Simulation summary

| compound | case | functional | remark | result |
|---|---|---|---|---|
| SrTiO₃–BaZrO₃ perovskite superlattice with (110) orientation | 3 and 1 cation planes in turn, stress-free, space group Pmc21, pseudocubic axes a ≤ b, single domain at 0 K and fixed strain | PBEsol | the same calculation in r2SCAN+rVV10 missed its lab check; the cell is polar, so this may be a frozen ferroelectric's response; its symmetry isn't settled; omits the quantum motion that keeps real SrTiO3 non-polar | out-of-plane dielectric constant between fields of ±1 MV/cm 96.4; induced polarization P_ind (1 MV/cm, E ⊥ layers) 8.45 μC/cm2; volumetric energy density on charging to 1 MV cm⁻¹ perpendicular to the layer planes 4.12 J/cm³ |
| Sr₃Ti₂O₇:La,Al (RP structure, 2 La_Sr and 2 Al_Ti per 2 f.u.) | lowest arrangement found, stress-free, space group Cmcm, the ideal Ruddlesden-Popper cell's axes a ≤ b, single domain at 0 K and fixed strain | r2SCAN+rVV10 with PBEsol's Born charges and ε∞ | this method missed its lab check | dielectric constant along b between fields of ±1 MV/cm 30.9; induced polarization ΔP along b at E = 1 MV/cm 2.65 μC/cm2; energy-storage density W at E = 1 MV/cm (E ∥ b) 1.32 J/cm³ |
| perovskite SrTiO₃ with 2 La substituting for Sr and 1 Sr vacancy per 8 formula units | lowest arrangement found, stress-free, space group P-4m2, pseudocubic axes a ≤ b ≤ c, single domain at 0 K and fixed strain | LDA | the same calculation in r2SCAN+rVV10 missed its lab check; omits the quantum motion that keeps real SrTiO3 non-polar | dielectric constant along c between fields of ±1 MV/cm 169; ΔPc at 1 MV/cm 14.86 μC/cm2; energy-storage density W at E = 1 MV/cm (E ∥ c) 6.40 J/cm³ |
| perovskite CaTiO₃ with 1 Ti replaced by Ge in a supercell of 8 formula units | stress-free, space group P-1, pseudocubic axes a ≤ b ≤ c, single domain at 0 K and fixed strain | PBEsol | the same calculation in r2SCAN+rVV10 missed its lab check; r2SCAN+rVV10 overestimates undoped CaTiO3's permittivity | dielectric constant along c between fields of ±1 MV/cm 148; ΔPc at 1 MV/cm 13.05 μC/cm2; energy-storage density W at E = 1 MV/cm (E ∥ c) 4.85 J/cm³ |
| Ruddlesden–Popper (RP) compound Sr₄Ti₃O₁₀ | (001) film at -3% biaxial strain, space group Cmce, the ideal Ruddlesden-Popper cell's axes a ≤ b, single domain at 0 K and fixed strain | r2SCAN+rVV10 with PBEsol's Born charges and ε∞ | this method missed its lab check; the Ruddlesden-Popper cell can't hold tilts that may lower it | relative permittivity normal to the film between −1 and +1 MV/cm 62.3; P_ind normal to the film (E = 1 MV/cm) 5.42 μC/cm2; stored energy density U (E = 1 MV/cm, out of plane) 2.70 J/cm³ |
| perovskite-type CaTiO₃ | (001) film at +2% biaxial strain, space group Pmn21, pseudocubic axes a ≤ b, single domain at 0 K and fixed strain | PBEsol | the same calculation in r2SCAN+rVV10 missed its lab check; the cell is polar, so this may be a frozen ferroelectric's response; r2SCAN+rVV10 overestimates undoped CaTiO3's permittivity | relative permittivity normal to the film between −1 and +1 MV/cm 79.5; P_ind normal to the film (E = 1 MV/cm) 6.95 μC/cm2; stored energy density U (E = 1 MV/cm, out of plane) 3.38 J/cm³ |
| rutile TiO2 with 1 Ge for Ti in 8 formula units | (110) film clamped to the lattice of IrO2, space group Cm, the ideal rutile cell's axes a ≤ b, single domain at 0 K and fixed strain | PBEsol | the same calculation in r2SCAN+rVV10 missed its lab check; for one orientation of the dopants; the cell is polar, so this may be a frozen ferroelectric's response; undoped rutile TiO2 comes out much too soft | relative permittivity normal to the film between −1 and +1 MV/cm 113; field-induced polarization perpendicular to the film at 1 MV/cm, for the stiffer field polarity 8.96 μC/cm2; capacitive energy density at 1 MV/cm (E ⊥ film plane, stiffer bias direction) 4.40 J/cm³ |
| Be-doped rock-salt MgO (2 Be replacing Mg in 16 formula units) | one quasi-random cell, (111) film at -2% biaxial strain, space group P1, pseudocubic axes a ≤ b ≤ c, single domain at 0 K and fixed strain | LDA | not checked against measurements; r2SCAN+rVV10 misses the rise in permittivity seen in real (Be,Mg)O films | relative permittivity normal to the film between −1 and +1 MV/cm 9.55; P_ind normal to the film (E = 1 MV/cm) 0.76 μC/cm2; stored energy density U (E = 1 MV/cm, out of plane) 0.38 J/cm³ |
| rutile TiO2 | (100) film clamped to the lattice of WO2, space group C2, the ideal rutile cell's axes, single domain at 0 K and fixed strain | PBEsol | the same calculation in r2SCAN+rVV10 missed its lab check; undoped rutile TiO2 comes out much too soft | relative permittivity normal to the film between −1 and +1 MV/cm 62.8; P_ind normal to the film (E = 1 MV/cm) 5.47 μC/cm2; stored energy density U (E = 1 MV/cm, out of plane) 2.75 J/cm³ |
| perovskite SrTiO₃ supercell of 8 formula units with 1 Ti replaced by Mg and another 2 by Nb | lowest arrangement found, stress-free, space group P1, pseudocubic axes a ≤ b ≤ c, single domain at 0 K and fixed strain | PBEsol | the same calculation in r2SCAN+rVV10 missed its lab check; seems to include a switch that may be irreversible; the cell is polar, so this may be a frozen ferroelectric's response; its symmetry isn't settled; omits the quantum motion that keeps real SrTiO3 non-polar | secant permittivity along a between ±1 MV/cm 187; polarization change ΔP along a under 1 MV/cm applied in the dielectrically stiffer sense 11.69 μC/cm2; energy storage density at 1 MV/cm along the a axis, in the stiffer sense 4.24 J/cm³; ΔPa at E = 1 MV/cm (softer polarity) 21.18 μC/cm2; Wst (1 MV/cm, E ∥ a, softer sense) 3.78 J/cm³ |
| Ruddlesden–Popper (RP) compound Sr₅Ti₄O₁₃ | (001) film at -3% biaxial strain, space group Ccce, the ideal Ruddlesden-Popper cell's axes a ≤ b, single domain at 0 K and fixed strain | PBEsol | the same calculation in r2SCAN+rVV10 missed its lab check | relative permittivity normal to the film between −1 and +1 MV/cm 105; P_ind normal to the film (E = 1 MV/cm) 9.20 μC/cm2; stored energy density U (E = 1 MV/cm, out of plane) 4.36 J/cm³ |
| rock-salt BaO | stress-free, space group Fm-3m, pseudocubic axes a ≤ b ≤ c, single domain at 0 K and fixed strain | PBEsol | not checked against measurements; the soft mode is very sensitive to the pseudopotentials | dielectric constant along c between fields of ±1 MV/cm 88.2; ΔPc at 1 MV/cm 7.72 μC/cm2; energy-storage density W at E = 1 MV/cm (E ∥ c) 3.48 J/cm³ |
| perovskite-type BaTiO₃ | (110) film at +2% biaxial strain, space group Cm, pseudocubic axes a ≤ b, single domain at 0 K and fixed strain | PBEsol | the same calculation in r2SCAN+rVV10 missed its lab check; the cell is polar, so this may be a frozen ferroelectric's response | relative permittivity normal to the film between −1 and +1 MV/cm 47.4; field-induced polarization perpendicular to the film at 1 MV/cm, for the stiffer field polarity 4.10 μC/cm2; capacitive energy density at 1 MV/cm (E ⊥ film plane, stiffer bias direction) 2.07 J/cm³ |
| SrTiO₃–SrHfO₃ perovskite superlattice with (111) orientation | 2 and 2 cation planes in turn, stress-free, space group Pc, pseudocubic axes a ≤ b ≤ c, single domain at 0 K and fixed strain | LDA | the same calculation in r2SCAN+rVV10 missed its lab check; omits the quantum motion that keeps real SrTiO3 non-polar | out-of-plane dielectric constant between fields of ±1 MV/cm 58.2; polarization induced by 1 MV/cm (normal to the layers, in the stiffer sense) 5.00 μC/cm²; energy density stored at 1 MV/cm (normal to the layers, in the stiffer sense) 2.49 J/cm³; polarization induced by 1 MV/cm (normal to the layers, in the softer sense) 5.12 μC/cm²; energy density stored at 1 MV/cm (normal to the layers, in the softer sense) 2.56 J/cm³ |
| CaTiO₃ perovskite with 2 Ga on Ti sites and 1 oxygen vacancy per 8 f.u. | lowest arrangement found, stress-free, space group Pm, pseudocubic axes a ≤ b ≤ c, single domain at 0 K and fixed strain | r2SCAN+rVV10 with PBEsol's Born charges and ε∞ | this method missed its lab check; the cell is polar, so this may be a frozen ferroelectric's response; r2SCAN+rVV10 overestimates undoped CaTiO3's permittivity | dielectric constant along c between fields of ±1 MV/cm 128; ΔPc at 1 MV/cm 11.24 μC/cm2; energy-storage density W at E = 1 MV/cm (E ∥ c) 4.65 J/cm³ |
| rutile-type TiO₂ with 2 substitutional Al on the Ti sublattice and 1 vacancy on the O sublattice per 16-formula-unit cell | lowest arrangement found, (001) film at -1% biaxial strain, space group Cm, the ideal rutile cell's axes a ≤ b, single domain at 0 K and fixed strain | PBEsol | the same calculation in r2SCAN+rVV10 missed its lab check; the rutile cell can't hold a distortion that may lower it; functionals disagree on whether it's polar; seems to include a switch that may be irreversible; the cell is polar, so this may be a frozen ferroelectric's response; undoped rutile TiO2 comes out much too soft | relative permittivity normal to the film between −1 and +1 MV/cm 259; field-induced polarization perpendicular to the film at 1 MV/cm, for the stiffer field polarity 15.63 μC/cm2; capacitive energy density at 1 MV/cm (E ⊥ film plane, stiffer bias direction) 5.79 J/cm³ |
| perovskite-type PbTiO₃ | (001) film at 0% biaxial strain, space group Amm2, pseudocubic axes a ≤ b, single domain at 0 K and fixed strain | r2SCAN+rVV10 with PBEsol's Born charges and ε∞ | this method missed its lab check; the cell is polar, so this may be a frozen ferroelectric's response | relative permittivity normal to the film between −1 and +1 MV/cm 297; P_ind normal to the film (E = 1 MV/cm) 26.24 μC/cm2; stored energy density U (E = 1 MV/cm, out of plane) 11.39 J/cm³ |
| rutile-type TiO₂ with 2 substitutional Dy on the Ti sublattice and 1 vacancy on the O sublattice per 8-formula-unit cell | lowest arrangement found, stress-free, space group Imm2, the ideal rutile cell's axes a ≤ b, single domain at 0 K and fixed strain | PBEsol | the same calculation in r2SCAN+rVV10 missed its lab check; undoped rutile TiO2 comes out much too soft | dielectric constant along c between fields of ±1 MV/cm 46.5; ΔPc at 1 MV/cm 4.03 μC/cm2; energy-storage density W at E = 1 MV/cm (E ∥ c) 2.01 J/cm³ |
| rutile TiO₂ supercell (8 formula units) with 1 Gd and 1 Ta substituting for Ti atoms | lowest arrangement found, stress-free, space group P1, the ideal rutile cell's axes a ≤ b, single domain at 0 K and fixed strain | r2SCAN+rVV10 with PBEsol's Born charges and ε∞ | this method missed its lab check; the cell is polar, so this may be a frozen ferroelectric's response; undoped rutile TiO2 comes out much too soft | dielectric constant along b between fields of ±1 MV/cm 122; induced polarization along b at 1 MV/cm (stiffer sense) 9.58 μC/cm2; Wst (1 MV/cm, E ∥ b, stiffer sense) 4.55 J/cm³; P(1 MV/cm) − P(0) along the softer sense of b 11.80 μC/cm2; b-axis energy storage density (ESD) at 1 MV/cm in the softer sense 6.20 J/cm³ |
| rutile-type TiO₂ with 2 substitutional Al on the Ti sublattice and 1 vacancy on the O sublattice per 8-formula-unit cell | lowest arrangement found, (110) film strained 50% of the way to the lattice of SnO2, space group P1, the ideal rutile cell's axes a ≤ b, single domain at 0 K and fixed strain | r2SCAN+rVV10 with PBEsol's Born charges and ε∞ | this method missed its lab check; functionals disagree on whether it's polar; the field probably drives it into or near another form; the cell is polar, so this may be a frozen ferroelectric's response; undoped rutile TiO2 comes out much too soft | relative permittivity normal to the film between −1 and +1 MV/cm 118; field-induced polarization perpendicular to the film at 1 MV/cm, for the stiffer field polarity 3.63 μC/cm2; capacitive energy density at 1 MV/cm (E ⊥ film plane, stiffer bias direction) 1.72 J/cm³ |
| anatase TiO2 with 1 Ga for Ti and 1 interstitial Li in 16 formula units | lowest arrangement found, stress-free, space group C2, the ideal anatase cell's axes a ≤ b, single domain at 0 K and fixed strain | PBEsol | the same calculation in r2SCAN+rVV10 missed its lab check | dielectric constant along b between fields of ±1 MV/cm 64.5; induced polarization along b at 1 MV/cm (stiffer sense) 5.57 μC/cm2; Wst (1 MV/cm, E ∥ b, stiffer sense) 2.75 J/cm³; P(1 MV/cm) − P(0) along the softer sense of b 5.67 μC/cm2; b-axis energy storage density (ESD) at 1 MV/cm in the softer sense 2.80 J/cm³ |
| rutile TiO₂ supercell (16 formula units) with 1 N and 1 F substituting for O atoms | lowest arrangement found, stress-free, space group Fmm2, the ideal rutile cell's axes a ≤ b, single domain at 0 K and fixed strain | LDA | the same calculation in r2SCAN+rVV10 missed its lab check; functionals disagree on how polar it is; the cell is polar, so this may be a frozen ferroelectric's response; undoped rutile TiO2 comes out much too soft | dielectric constant along c between fields of ±1 MV/cm 215; ΔPc at 1 MV/cm 18.93 μC/cm2; energy-storage density W at E = 1 MV/cm (E ∥ c) 8.37 J/cm³ |
| perovskite CaTiO3 | (001) film clamped to the lattice of LaNiO3, space group P21/m, pseudocubic axes a ≤ b, single domain at 0 K and fixed strain | PBEsol | the same calculation in r2SCAN+rVV10 missed its lab check; its symmetry isn't settled; r2SCAN+rVV10 overestimates undoped CaTiO3's permittivity | relative permittivity normal to the film between −1 and +1 MV/cm 214; P_ind normal to the film (E = 1 MV/cm) 18.86 μC/cm2; stored energy density U (E = 1 MV/cm, out of plane) 5.03 J/cm³ |
| TiO₂ (anatase, 8 f.u. cell, 6 Ge in place of Ti) | one quasi-random cell, stress-free, space group C2/m, the ideal anatase cell's axes a ≤ b, single domain at 0 K and fixed strain | PBEsol | the same calculation in r2SCAN+rVV10 missed its lab check | dielectric constant along b between fields of ±1 MV/cm 17.8; induced polarization ΔP along b at E = 1 MV/cm 1.49 μC/cm2; energy-storage density W at E = 1 MV/cm (E ∥ b) 0.75 J/cm³ |
| perovskite CaTiO3 with 2 Sc for Ti and 1 O vacancy in 8 formula units | lowest arrangement found, stress-free, space group P1, pseudocubic axes a ≤ b ≤ c, single domain at 0 K and fixed strain | PBEsol | the same calculation in r2SCAN+rVV10 missed its lab check; the cell is polar, so this may be a frozen ferroelectric's response; r2SCAN+rVV10 overestimates undoped CaTiO3's permittivity | dielectric constant along b between fields of ±1 MV/cm 65.1; induced polarization along b at 1 MV/cm (stiffer sense) 5.63 μC/cm2; Wst (1 MV/cm, E ∥ b, stiffer sense) 2.87 J/cm³; P(1 MV/cm) − P(0) along the softer sense of b 5.73 μC/cm2; b-axis energy storage density (ESD) at 1 MV/cm in the softer sense 2.90 J/cm³ |
| anatase TiO2 with 2 La for Ti and 1 O vacancy in 16 formula units | lowest arrangement found, stress-free, space group P1, the ideal anatase cell's axes a ≤ b, single domain at 0 K and fixed strain | PBEsol | the same calculation in r2SCAN+rVV10 missed its lab check; the anatase cell is partly reconstructed; functionals give different space groups; seems to include a switch that may be irreversible; the cell is polar, so this may be a frozen ferroelectric's response | secant permittivity along a between ±1 MV/cm 90.7; polarization change ΔP along a under 1 MV/cm applied in the dielectrically stiffer sense 6.46 μC/cm2; energy storage density at 1 MV/cm along the a axis, in the stiffer sense 3.25 J/cm³; ΔPa at E = 1 MV/cm (softer polarity) 9.42 μC/cm2; Wst (1 MV/cm, E ∥ a, softer sense) 3.58 J/cm³ |
| rutile-type TiO₂ | (101) film at -0.5% biaxial strain, space group P21/c, the ideal rutile cell's axes, single domain at 0 K and fixed strain | r2SCAN+rVV10 with PBEsol's Born charges and ε∞ | this method missed its lab check; undoped rutile TiO2 comes out much too soft | relative permittivity normal to the film between −1 and +1 MV/cm 261; P_ind normal to the film (E = 1 MV/cm) 23.02 μC/cm2; stored energy density U (E = 1 MV/cm, out of plane) 10.02 J/cm³ |
| perovskite-type NaTaO₃ | stress-free, space group Pnma, pseudocubic axes a ≤ b ≤ c, single domain at 0 K and fixed strain | LDA | the same calculation in r2SCAN+rVV10 missed its lab check; the soft mode is very sensitive to the pseudopotentials | dielectric constant along b between fields of ±1 MV/cm 101; induced polarization ΔP along b at E = 1 MV/cm 8.84 μC/cm2; energy-storage density W at E = 1 MV/cm (E ∥ b) 4.23 J/cm³ |
| perovskite-type SrTiO₃ | (111) film clamped to the lattice of SrNbO3, space group Cc, pseudocubic axes a ≤ b ≤ c, single domain at 0 K and fixed strain | PBEsol | the same calculation in r2SCAN+rVV10 missed its lab check; the cell is polar, so this may be a frozen ferroelectric's response; omits the quantum motion that keeps real SrTiO3 non-polar | relative permittivity normal to the film between −1 and +1 MV/cm 61.8; field-induced polarization perpendicular to the film at 1 MV/cm, for the stiffer field polarity 5.16 μC/cm2; capacitive energy density at 1 MV/cm (E ⊥ film plane, stiffer bias direction) 2.58 J/cm³ |
| rutile-type TiO₂ | (111) film clamped to the lattice of RuO2, space group Cm, the ideal rutile cell's axes a ≤ b, single domain at 0 K and fixed strain | LDA | the same calculation in r2SCAN+rVV10 missed its lab check; its symmetry isn't settled; undoped rutile TiO2 comes out much too soft | relative permittivity normal to the film between −1 and +1 MV/cm 316; field-induced polarization perpendicular to the film at 1 MV/cm, for the stiffer field polarity 27.91 μC/cm2; capacitive energy density at 1 MV/cm (E ⊥ film plane, stiffer bias direction) 13.85 J/cm³ |
| Be-doped rock-salt MgO (4 Be replacing Mg in 16 formula units) | one quasi-random cell, (001) film at +1% biaxial strain, space group P1, pseudocubic axes a ≤ b, single domain at 0 K and fixed strain | r2SCAN+rVV10 with PBEsol's Born charges and ε∞ | not checked against measurements; r2SCAN+rVV10 misses the rise in permittivity seen in real (Be,Mg)O films | relative permittivity normal to the film between −1 and +1 MV/cm 9.25; field-induced polarization perpendicular to the film at 1 MV/cm, for the stiffer field polarity 0.73 μC/cm2; capacitive energy density at 1 MV/cm (E ⊥ film plane, stiffer bias direction) 0.36 J/cm³ |
| anatase TiO₂ with 1 Mg_Ti + 1 Mg_i per 8 f.u. | lowest arrangement found, stress-free, space group P1, the ideal anatase cell's axes a ≤ b, single domain at 0 K and fixed strain | r2SCAN+rVV10 with PBEsol's Born charges and ε∞ | this method missed its lab check; the cell is polar, so this may be a frozen ferroelectric's response | secant permittivity along a between ±1 MV/cm 44.8; polarization change ΔP along a under 1 MV/cm applied in the dielectrically stiffer sense 3.83 μC/cm2; energy storage density at 1 MV/cm along the a axis, in the stiffer sense 1.91 J/cm³; ΔPa at E = 1 MV/cm (softer polarity) 3.93 μC/cm2; Wst (1 MV/cm, E ∥ a, softer sense) 1.97 J/cm³ |